With r²SCAN, we obtain for H_i diffusion in cubic AlIr (space group #221) (at the highest-energy saddle point for 3D diffusion, H coordinated by 1 Ir and 2 Al) (remark: the real crystal is probably full of vacancies, unlike this ideal one) a shortest H-Ir distance of 1.64 Å, a shortest H-Al distance of 1.77 Å, a distance of H from the nearest ideal Ir site of 1.58 Å and a length of H's hop of 2.12 Å.